First-principles data

formula  functional  remark  result
one Fe atom on free-standing monolayer 1H-MoSe2 with O in place of one Se of the upper face  RPBE on r2SCAN+rVV10 geometries  not checked against measurements; assumes that the spin changes freely  ΔE‡ for downward passage through the sheet, relative to the landing site on the upper face 1.15 eV; bottom-to-top penetration barrier (Eb) from the as-landed adsorbed state 1.23 eV
Rh single atom on free-standing 1L 1H-MoS2 with an opposite-face S divacancy at minimum separation, at 4% biaxial tensile strain  RPBE on r2SCAN+rVV10 geometries  not checked against measurements; may not be converged; leaving the opening costs more  penetration barrier through the sheet from the landing site 0.77 eV; barrier to cross the sheet from its most stable binding site 0.53 eV
isolated In atom on defective free-standing ML 1T-PtS2 (one V_S, upper S sublayer)  r2SCAN+rVV10  not checked against measurements  ΔE‡ for downward passage through the sheet, relative to the landing site on the upper face 2.19 eV; bottom-to-top penetration barrier (Eb) from the as-landed adsorbed state 1.81 eV
lone Cr atom on a free-standing graphene membrane with a divacancy, 4 of its perimeter carbon atoms being replaced by O  r2SCAN+rVV10  not checked against measurements; may not be converged; assumes that the spin changes freely; leaving the opening costs more  penetration barrier through the sheet from the landing site 0.21 eV; barrier to cross the sheet from its most stable binding site 1.08 eV
single Al atom on freestanding 1T-TiS2 monolayer with two S vacancies at nearest sites on opposite faces  HSE06+rVV10 on r2SCAN+rVV10 geometries  not checked against measurements; the empty opening is metastable; assumes that the spin changes freely  penetration barrier through the sheet from the landing site 1.52 eV
one Sn adatom on free-standing monolayer h-BN with a tetravacancy (one N and its three neighbours removed) whose 6 rim atoms each hold one H  RPBE on r2SCAN+rVV10 geometries  not checked against measurements; assumes that the spin changes freely  penetration barrier through the sheet from the landing site 2.03 eV
one Al atom on free-standing monolayer 1H-MoS2 with a 21.8° tilt boundary of pentagons and heptagons, with S-S bonds  HSE06+rVV10 on r2SCAN+rVV10 geometries  not checked against measurements; a trap on the path costs more to leave; the highest hop lies on one face, not in the crossing; leaving the opening costs more  penetration barrier through the sheet from the landing site 0.29 eV
one Li adatom on unsupported graphene with a hexagonal hexavacancy, one whole carbon ring taken out  r2SCAN+rVV10  not checked against measurements; the atom falls into the opening, which then holds it; leaving the opening costs more  penetration barrier through the sheet from the landing site 0.00 eV
single Ag adatom on freestanding graphene with one C vacancy, lattice expanded 4% in both in-plane directions  RPBE on r2SCAN+rVV10 geometries  not checked against measurements; leaving the opening costs more  penetration barrier through the sheet from the landing site 1.91 eV
isolated Pt atom on defective free-standing ML 1T-ZrS2 (one V_S, upper S sublayer)  RPBE on r2SCAN+rVV10 geometries  not checked against measurements  ΔE‡ for downward passage through the sheet, relative to the landing site on the upper face 2.60 eV; bottom-to-top penetration barrier (Eb) from the as-landed adsorbed state 1.40 eV
one Cu atom on free-standing monolayer 1H-MoTe2 with O in place of one Te of the upper face  RPBE on r2SCAN+rVV10 geometries  not checked against measurements  ΔE‡ for downward passage through the sheet, relative to the landing site on the upper face 0.95 eV; bottom-to-top penetration barrier (Eb) from the as-landed adsorbed state 0.94 eV
one Zr atom on a free-standing 1H-MoS2 monolayer with a top-bottom S vacancy pair at the closest possible separation  rev-vdW-DF2 on r2SCAN+rVV10 geometries  not checked against measurements  penetration barrier through the sheet from the landing site 4.04 eV